Simulation summary

| compound | space group | system | method | result |
|---|---|---|---|---|
| orthorhombic MgSiN2 | Pna21 | +3% uniaxial strain along [100] | DFT-PBE | electron effective mass m* 0.35 m_0 |
| PdPt4Ni3 | P4mm | - | DFT-PBEsol | mean atomic volume 13.3 Å3/atom |
| Pb2ZrTiSe6 | Cm | - | GW (G0W0@PBE) | calculated smallest valence-to-conduction band gap at the same k-point 1.355 eV |
| CoRuSi2 | P4mm | - | PET-OMat-S (machine-learned potential) | incompressibility 198 GPa |